Mg2 Nb3 Si3 (P6$_3$/mcm, hexagonal) by PBE => volume per atom 16 Å^3/atom
BOCl (Pca21) by r2SCAN+D4 => volume per atom 13 Å^3/atom
LuAlO3 (Pnma) by r2SCAN => volume per atom 10 Å^3/atom
Cl2 Hg1 O2 Pb2 (C2/m, monoclinic) by optB86b-vdW => volume per atom 22 Å^3/atom